{"formula": "monoanion [AsO(C2H3O2)(OH)]⁻ in water solution", "case": "trigonal pyramidal, singlet, ligand bound by 1 carboxyl O; ligand, in any protonation state: acetate", "xc": "B3LYP-D4/C-PCM with no outer waters", "highest normal-mode frequency (harmonic) [cm⁻¹]": 3730}
{"formula": "aqueous [Sr(C4H4O6)(H2O)6]", "case": "dodecahedral, singlet, ligand bound by 2 carboxyl O, protonated at alcohol O ×2; ligand, in any protonation state: L-tartrate", "xc": "B3LYP-D4/C-PCM with no outer waters", "highest normal-mode frequency (harmonic) [cm⁻¹]": 3853}
{"formula": "aqueous [Hf(C7H4O3)(OH)2(H2O)3]", "case": "distorted capped trigonal prismatic, singlet, ligand bound by 1 carboxyl O and 1 phenolic O; ligand, in any protonation state: salicylate", "xc": "B3LYP-D4/C-PCM with no outer waters", "highest normal-mode frequency (harmonic) [cm⁻¹]": 3833}
{"formula": "monoanion [Ba(C2O4)(OH)(H2O)6]⁻ in water solution", "case": "distorted dodecahedral, singlet, ligand bound by 1 carboxyl O; ligand, in any protonation state: oxalate", "xc": "B3LYP-D4/C-PCM with no outer waters", "highest normal-mode frequency (harmonic) [cm⁻¹]": 3848}
{"formula": "aqueous [Cu(C5H7O2)2]⁻", "case": "distorted trigonal planar, singlet, ligand bound by 1 C and 2 carbonyl O; ligand, in any protonation state: acetylacetonate", "xc": "B3LYP-D4/C-PCM with no outer waters", "highest normal-mode frequency (harmonic) [cm⁻¹]": 3206}
{"formula": "aqueous [Ge(HPO4)(H2PO4)(OH)3(H2O)]²⁻", "case": "octahedral, singlet, ligand bound by 2 phosphoryl O, protonated at phosphoryl O ×3; ligand, in any protonation state: phosphate", "xc": "B3LYP-D4/C-PCM with no outer waters", "highest normal-mode frequency (harmonic) [cm⁻¹]": 3806}
{"formula": "aqueous-phase [Ni(NH3)2(H2O)4]3+", "case": "octahedral, one unpaired electron", "xc": "B3LYP-D4/C-PCM with no outer waters", "highest normal-mode frequency (harmonic) [cm⁻¹]": 3798}
{"formula": "[Hf(C3H4O3)(H2O)6]²⁺ in aqueous solution", "case": "dodecahedral, singlet, ligand bound by 1 alcohol O and 1 carboxyl O; ligand, in any protonation state: L-lactate", "xc": "B3LYP-D4/C-PCM with no outer waters", "highest normal-mode frequency (harmonic) [cm⁻¹]": 3819}
{"formula": "monoanion [Au(NO3)2]⁻ in water solution", "case": "linear, singlet, ligand bound by 2 O; ligand, in any protonation state: nitrate", "xc": "B3LYP-D4/C-PCM with no outer waters", "highest normal-mode frequency (harmonic) [cm⁻¹]": 1520}
{"formula": "[Cd(C6H5O7)(OH)(H2O)]²⁻ anion in water", "case": "roughly trigonal bipyramidal, singlet, ligand bound by 1 alcohol OH and 2 carboxyl O, protonated at coordinated alcohol O; ligand, in any protonation state: citrate", "xc": "B3LYP-D4/C-PCM with no outer waters", "highest normal-mode frequency (harmonic) [cm⁻¹]": 3815}